When the reaction CH2CH* → CH2* + CH* on Si-terminated C49-TiSi2(021) (axes a < c < b) is calculated with r2SCAN+rVV10//rev-vdW-DF2 (remark: the same calculation in rev-vdW-DF2 missed its lab check; the barrier may be too low, as DFT didn't follow the whole path), the energy barrier for the surface reaction from the adsorbed initial state is 0.93 eV.

We ran DFT-r2SCAN on the Σ5 (310)[001] symmetric tilt coincidence-site-lattice boundary in CsCl-type NiAl with Co occupying the Al site (one solute atom per 0.78 nm²) (remark: not checked against measurements) and found that its impurity segregation energy at the most favourable site with respect to a substitutional lattice site in bulk NiAl (negative = exothermic) is -0.36 eV.

We ran optB88-vdW on rev-vdW-DF2 geometries on an ordered monolayer of the carboxylic acid C13H26O2 (R-COOH → RCOO* + ½ H2, R = dodecyl) on unmodified cobalt (0001) (5.44 molecules per nm², 2 per cell) (remark: not checked against measurements) and found that its per-molecule reaction energy ΔEr (from the uncoated surface and gaseous reactant, ΔEr < 0 favorable) is -2.47 eV.

When a free-standing 3.05 nm thick (10-10) film of Ru (space group P63/mmc) (26 atomic layers, both faces Ru-terminated and cut 0.78 Å above the next layer, 300 K, current along [1-210], by projection on atomic spheres) is calculated with DFT-r2SCAN (remark: magnetic here, unlike the bulk, perhaps spuriously; functionals differ widely on its moments), the fraction of the ballistic conductance carried by layer 19 from the top is 3.3 %, the fraction of the ballistic conductance carried by layer 20 from the top is 3.4 %, the fraction of the ballistic conductance carried by layer 21 from the top is 3.9 %, the fraction of the ballistic conductance carried by layer 22 from the top is 3.6 %, the fraction of the ballistic conductance carried by layer 23 from the top is 3.6 % and the fraction of the ballistic conductance carried by layer 24 from the top is 4.3 %.

We ran scalar-relativistic LDA on a two-atom system of uncharged He and Te in free space (lowest electronic state found, head-on collision, by centre-of-mass energy) (remark: not checked against measurements) and found that its distance of closest approach r0 at E = 1000 eV is 0.287 Å and its distance of closest approach r0 at E = 3000 eV is 0.1641 Å.

We ran HSE06 ΔSCF on r2SCAN+rVV10 geometries on a Si atom (in Cl2Si; bonded to 2 Cl, and to O and Si of the surface) of reacted SiCl2 (turned into Cl2HOSi (with OH from the slab, on Si)) on α-cristobalite SiO2(101) slab with single (Q3) silanols at a coverage of 4.9 nm⁻² (coverage 0.61 per nm²) (remark: its lab check passed, but had no case like this; other products may be lower) and found that its Si 2p3/2 core ionization energy (relative to the vacuum level of the surface with no adsorbate, calibrated using one experimental peak) is 108.25 eV and its Si 2p3/2 binding energy shift relative to the substrate peak is -0.44 eV.

We ran transition-state theory on rev-vdW-DF2//r2SCAN+rVV10 (no better than guessing on published processes) on the initial uptake of tricarbonyl(1,3-cyclohexadiene)ruthenium after the inhibitor butylphosphonic acid (100 Pa; a layer with a one-molecule gap in each cell wherever it stays) on bare TiN(100) versus amorphous SiO2 with 4.1 OH per nm² (precursor at 10 Pa) (remark: this method missed its lab check on sticking probabilities; first steps on ideal surfaces, not a film's selectivity; one patch of a glass that a learned potential made; the slab has a lower form; this approach missed its lab check on selectivity; uptake on TiN(100) may be too low) and found that its lg of the uptake rate on TiN(100) relative to that on SiO2, at 150 °C is -31.7, its lg of the uptake rate on TiN(100) relative to that on SiO2, at 250 °C is -26.0 and its lg of the uptake rate on TiN(100) relative to that on SiO2, at 350 °C is -22.1.

When the gas-phase silylation MoCl5 + SiH4 → Mo(SiH3)Cl4 + HCl is calculated with transition-state theory with Eckart tunneling on ωB97M-V//ωB97X-D3(BJ) (ωB97X-V for some structures) (remark: not checked against measurements), the log₁₀ of the second-order rate constant (cm³ molecule⁻¹ s⁻¹) in the infinite-pressure limit at 100 °C is -25.2, the log₁₀ of the second-order rate constant (cm³ molecule⁻¹ s⁻¹) in the infinite-pressure limit at 200 °C is -22.7, the log₁₀ of the second-order rate constant (cm³ molecule⁻¹ s⁻¹) in the infinite-pressure limit at 300 °C is -21.0 and the log₁₀ of the second-order rate constant (cm³ molecule⁻¹ s⁻¹) in the infinite-pressure limit at 400 °C is -19.7.

We ran DFT-r2SCAN on a Zn atom (bonded to 5 O; to 4 O without the defect; 3.08 Å from the defect) at interstitial H (charge -1; as a hydroxyl; nearest metals In at 2.6 Å, In at 2.7 Å, In at 2.8 Å, In at 2.8 Å and Zn at 3.1 Å) in amorphous InGaZnO_x (In/Ga/Zn molar ratio 4/2/3) (remark: such values missed their lab check; a learned potential made the glass; it may ionize in a larger cell; metals trap two of the electrons, and in HSE06 such forms are almost never as stable as charge +1; includes a lasting rearrangement of the glass; the sign means little, as η is near 1) and found that its ⁶⁷Zn quadrupolar coupling constant C_Q is -14.2 MHz and its electric-field-gradient (EFG) asymmetry η is 0.96.

When the reaction Sc(Cp)* → Sc(cyclo[CCHCHCHCH])* + H* on Al/Sc-terminated Al3Sc(111) precovered with 13.8 Al per nm² (1.16 nm² cell) is calculated with r2SCAN+rVV10//rev-vdW-DF2 (remark: the same calculation in rev-vdW-DF2 missed its lab check on clean surfaces' barriers; the surface itself rearranges), the activation barrier for the back reaction starting from separately adsorbed products is 1.16 eV.

When the etch step *CuCl + *Cl → CuCl2(g) (the Cu is an adatom, and takes Cl from the terrace) on Cl-covered Cu(111) (4.6 Cl atoms per nm² on the terrace) (0.88 nm² cell) is calculated with r2SCAN+rVV10 (remark: not checked against measurements; the open-shell product is less sure), the reaction energy including product desorption is 3.15 eV and the product desorption energy is 3.47 eV.

When an O atom (bonded to 1 Ga and 2 Zn; 3.16 Å from the defect) at interstitial H (charge -1; as H on metal; nearest metals Zn at 1.6 Å, Zn at 1.7 Å, Zn at 3.0 Å, Ga at 3.1 Å and Zn at 3.2 Å) in amorphous InGaZnO4 is calculated with DFT-r2SCAN (remark: not checked against measurements; a learned potential made the glass; usually not the lowest form at this charge; without the cell's charged background, about 0.2 eV higher per unit of positive charge; with the core hole its sign may differ), the O 1s binding energy shift in the initial-state approximation, relative to the O mean in the pristine film is -0.26 eV and the O 1s BE shift (initial state only, same atom, defective minus pristine) is -0.22 eV.

When CNH2* decomposition to CNH* + H* over Mo/N-terminated β-Mo2N(001) is calculated with harmonic transition-state theory on optB88-vdW//rev-vdW-DF2 (remark: the same calculation in rev-vdW-DF2 missed its lab check on barriers; the program warned about an electronic state), the log10(k_rev/s⁻¹) at 300 °C, per site at unit coverages is 1.4.

We ran r2SCAN+rVV10 on a free-standing (101) slab of tetragonal (P42/nmc) HfO2 with 5 cation layers (indexed on a 3.6 × 3.6 × 5.2 Å cell, with 1 × (3 O replaced by 2 N) on each face per 45 Å² cell) (remark: not checked against measurements; it may have no barrier to the lower form; only metastable; the k-mesh can miss a band edge) and found that its ionisation potential averaged over the two faces is 5.83 eV, its electron affinity E_vac − EC (avg. of both sides) is 2.07 eV and its calculated band-gap energy (counting any surface states) is 3.77 eV.

We ran HSE06-D3(BJ)//r2SCAN+rVV10 on the reaction Zn* + 2 F* → Zn vacancy + ZnF2(g) at a top Zn atom (originally bonded to 5 F) on ZnF2(110) (1.65 nm² cell) (remark: not checked against measurements) and found that its energy change on desorption of the etch product is 3.59 eV.

When W at an interstitial site in 3C-silicon carbide is calculated with DD-RSH-CAM (remark: a lower state may be missing; this method missed its lab check), the maximum stable charge state, q_max is 4 e and the lowest thermodynamically stable charge state is 0.00 e.

When a Si dangling bond (backed by three N) near the interface of Si3N4 on the polar faces of GaN (1.0 Å into the amorphous Si3N4 from interface 2, the N face, (000-1), of GaN against Si3N4, total charge 0, reaction: Si• + HF → Si-F + H) is calculated with DFT-r2SCAN (remark: one path at one site in one model; the released atom ends up bonded, not free; only H's modes are counted; not checked against measurements), the ΔZPE of the forward barrier for H is -0.010 eV, the zero-point correction to the forward migration or reaction barrier for ²H is -0.007 eV, the ZPE correction to the reverse activation energy (H) is -0.053 eV, the ZPE(transition state) − ZPE(final state) for deuterium is -0.038 eV, the ZPE correction to the reaction energy (H) is 0.044 eV and the ZPE correction to the reaction energy (D) is 0.031 eV.

When a 6-atom Zn cluster on bare α-Al2O3(0001) (lowest flat-lying form) is calculated with r2SCAN+rVV10 (remark: the flat form isn't level), the shortest Zn-Zn internuclear distance in the cluster is 2.51 Å, the d_min to surface O is 2.19 Å, the total Bader charge of the cluster is 0.40 e, the net spin magnetisation of the cluster by Hirshfeld partitioning is 0.0 Bohr magnetons and the E_adh (vs. isolated cluster at its as-adsorbed geometry, positive if bound) is 5.40 eV.

We ran PBE0-D3(BJ)/SMD//B3LYP-D4 with no outer waters on the aqueous conversion of [Al(H3SiO4)(OH)(H2O)4]⁺ (octahedral, singlet, ligand bound by 1 O, protonated at O ×3) to [Al(H3SiO4)(OH)(H2O)3]⁺ (trigonal bipyramidal, singlet, ligand bound by 1 O, protonated at O ×3) (balanced by liquid water; ligand, in any protonation state: silicate) (remark: not checked against measurements) and found that its change in standard Gibbs free energy at 25 °C is 1.1 kJ/mol.

When Mo(CO)6 adsorbed on AlN(0001) with 75% of the surface Al atoms bearing NH2 and 25% bearing NH3 (1.00 nm² cell) is calculated with optB88-vdW//r2SCAN+rVV10 (remark: not checked against measurements; the polar slab has an unscreened field), the molecular E_ads, negative for exothermic adsorption is -0.53 eV.

When a Si vacancy near the heterointerface of Si0.75Ge0.25 coherently grown on Si(001) (3.4 Å into the Si0.75Ge0.25 from interface 1, at a site bonded to 4 Si) is calculated with DFT-HSE06 (remark: one site in one model; a metastable level; a nearby site is lower; a lower state of another sort isn't counted; this method missed its lab check), the 0/-1 CTL relative to the Si0.75Ge0.25 VBM is 0.62 eV, the Ec − E(0/-1), Si0.75Ge0.25 is 0.29 eV, the thermodynamic charge-state transition energy (0/-1) from the top of the silicon valence band is 0.89 eV, the CTL (0/-1) depth below the Si CBM is 0.24 eV, the -1/-2 CTL relative to the Si0.75Ge0.25 VBM is 0.16 eV and the Ec − E(-1/-2), Si0.75Ge0.25 is 0.76 eV.

We ran LAK on r2SCAN geometries on an O atom (bonded to 1 In, 1 Ga and 2 Zn; 2.86 Å from the defect) at an O vacancy (charge 0; the missing O was bonded to 1 In, 1 Ga and 2 Zn; nearest metals Ga at 1.8 Å, Zn at 1.9 Å, Zn at 2.4 Å, In at 2.5 Å and In at 3.4 Å) in amorphous InGaZnO_x (In/Ga/Zn molar ratio 3/1/2) (remark: such values missed their lab check; a learned potential made the glass) and found that its ¹⁷O quadrupole coupling C_Q (eQV_zz/h) is -2.72 MHz.

When Rh3Pb2S2 (space group R-3m) (r2SCAN structure) is calculated with DFT-PBEsol, the Sharvin conductance per unit area through the (0001) plane is 0.344 ×10¹⁵ S/m², the Sharvin conductance per unit area through the (10-10) plane is 0.358 ×10¹⁵ S/m², the Sharvin conductance per unit area through the (11-20) plane is 0.354 ×10¹⁵ S/m² and the Sharvin conductance per unit area through the (10-11) plane is 0.360 ×10¹⁵ S/m².

We ran CCSD(T)//ωB97X-D3(BJ) on the dissociative attachment process e + Ru(O)H2 → H⁻ + Ru(O)H in the gas phase (remark: not checked against measurements; some of this molecule's thresholds have a large triples correction) and found that its Eth (thermochemical, 0 K) is 2.06 eV.